First-principles data

Q: What does hybrid DFT (HSE06) give for a (11-1)-oriented surface of monoclinic PrAl3B4O12 (outermost layer O, subsurface 2 O, from the bulk band edges) (remark: 4f levels left out)?
A: The electron affinity (EA) is 1.4 eV.

Q: What does hybrid DFT (HSE06) give for the (001) surface of NaHSeO4 (P21/c) (ending in Na over O, from the bulk band edges)?
A: The electron affinity (EA) is 2.1 eV.